When an O atom (bonded to 1 In, 1 Ga and 2 Zn; 3.17 Å from the defect) at an O vacancy holding one H (charge -1; as H on metal; the missing O was bonded to 1 In, 1 Ga and 1 Zn; nearest metals Ga at 1.4 Å, In at 1.7 Å, Zn at 2.2 Å, Zn at 3.3 Å and In at 3.5 Å) in am-InGaZnO4 is calculated with LAK on r²SCAN geometries (remark: such values missed their lab check; a learned potential made the glass; metals trap two of the electrons, and in HSE06 such forms are almost never as stable as charge +1), the oxygen-17 quadrupolar coupling C_Q is 3.11 MHz.
We ran HSE06 on r²SCAN geometries on an O atom (bonded to 3 In; to 3 In and 1 Ga without the defect; 3.45 Å from the defect) at an O vacancy (charge 0; the missing O was bonded to 3 In and 1 Ga; nearest metals Ga at 1.8 Å, In at 2.0 Å, In at 2.4 Å, In at 2.5 Å and Ga at 3.5 Å) in amorphous In-Ga-Zn oxide (In:Ga:Zn = 2:1:2) (remark: such values missed their lab check; a learned potential made the glass) and found that its oxygen-17 quadrupolar coupling C_Q is 4.16 MHz.
We ran r²SCAN on an O atom (neighbours Ga at 1.92 Å (which has 4 O), Ga at 1.93 Å (4 O), In at 2.14 Å (5 O); 2.51 Å from the defect) at an O vacancy (charge +2; the missing O was bonded to 1 In and 3 Ga; nearest metals Ga at 2.2 Å, In at 2.3 Å, Ga at 2.5 Å, Ga at 2.6 Å and Ga at 3.0 Å) in amorphous In-Ga-Zn oxide (In:Ga:Zn = 1:3:2) (remark: such values missed their lab check; a learned potential made the glass) and found that its oxygen-17 quadrupolar coupling C_Q is 5.46 MHz and its electric field gradient asymmetry parameter is 0.56.
We ran LAK on r²SCAN geometries on an O atom (bonded to 4 In; 2.60 Å from the defect) at interstitial H (charge -1; as H on metal; nearest metals In at 1.8 Å, In at 2.0 Å, In at 2.2 Å, In at 3.0 Å and In at 3.4 Å) in amorphous In2O3 (remark: such values missed their lab check; a learned potential made the glass; usually not the lowest form at this charge; includes a lasting rearrangement of the glass) and found that its oxygen-17 quadrupolar coupling C_Q is -1.10 MHz.
We ran HSE06 on r²SCAN geometries on an O atom (bonded to 3 In and 1 Zn; 3.75 Å from the defect) at an O vacancy (charge +2; the missing O was bonded to 2 In, 1 Ga and 1 Zn; nearest metals Zn at 2.2 Å, Ga at 2.4 Å, In at 2.4 Å, In at 2.6 Å and Zn at 3.5 Å) in a-In–Ga–Zn–O with cation ratio In:Ga:Zn = 2:1:1 (remark: such values missed their lab check; a learned potential made the glass) and found that its oxygen-17 quadrupolar coupling C_Q is 3.48 MHz.
We ran HSE06 on r²SCAN geometries on an O atom (bonded to 3 In and 1 Zn at 2.08 to 2.40 Å) in amorphous In-Zn oxide (In:Zn = 1:2) (defect-free, quenched sample 2) (remark: such values missed their lab check; a learned potential made the glass) and found that its oxygen-17 quadrupolar coupling C_Q is 2.73 MHz.
When an O atom (bonded to 3 Ga; 2.85 Å from the defect) at an O vacancy (charge 0; the missing O was bonded to 3 Ga; nearest metals Ga at 1.5 Å, Ga at 1.6 Å, Ga at 2.5 Å, Ga at 3.3 Å and Ga at 3.3 Å) in am-Ga2O3 is calculated with r²SCAN (remark: such values missed their lab check; a learned potential made the glass), the oxygen-17 quadrupolar coupling C_Q is 4.92 MHz and the electric field gradient asymmetry parameter is 0.46.
When an O atom (bonded to 1 In and 3 Zn at 1.92 to 2.15 Å) in amorphous In-Ga-Zn oxide (In:Ga:Zn = 3:1:1) (defect-free, quenched sample 1) is calculated with LAK on r²SCAN geometries (remark: such values missed their lab check; a learned potential made the glass), the oxygen-17 quadrupolar coupling C_Q is -3.30 MHz.
We ran r²SCAN on an O atom (bonded to 4 In at 2.15 to 2.20 Å) in a-In–Ga–Zn–O with cation ratio In:Ga:Zn = 10:1:1 (quenched structure 4, no defects) (remark: such values missed their lab check; a learned potential made the glass) and found that its oxygen-17 quadrupolar coupling C_Q is 1.48 MHz and its electric field gradient asymmetry parameter is 0.42.
When an O atom (bonded to 1 In, 1 Ga and 2 Zn; 3.48 Å from the defect) at interstitial H (charge -1; as a hydroxyl; nearest metals In at 2.3 Å, Zn at 2.5 Å, In at 2.6 Å, Zn at 2.8 Å and In at 2.9 Å) in amorphous In-Ga-Zn oxide (In:Ga:Zn = 4:2:3) is calculated with LAK on r²SCAN geometries (remark: such values missed their lab check; a learned potential made the glass; metals trap two of the electrons, and in HSE06 such forms are almost never as stable as charge +1; includes a lasting rearrangement of the glass), the oxygen-17 quadrupolar coupling C_Q is -2.00 MHz.
We ran LAK on r²SCAN geometries on an O atom (bonded to 3 In and 1 Ga at 1.94 to 2.44 Å) in amorphous indium-gallium oxide (1:1 In:Ga) (quenched structure 2, no defects) (remark: such values missed their lab check; a learned potential made the glass) and found that its oxygen-17 quadrupolar coupling C_Q is 3.43 MHz.
When an O atom (bonded to 2 In and 1 Zn at 1.96 to 2.06 Å) in amorphous In-Ga-Zn oxide (In:Ga:Zn = 2:1:3) (defect-free, quenched sample 2) is calculated with LAK on r²SCAN geometries (remark: such values missed their lab check; a learned potential made the glass), the oxygen-17 quadrupolar coupling C_Q is -3.33 MHz.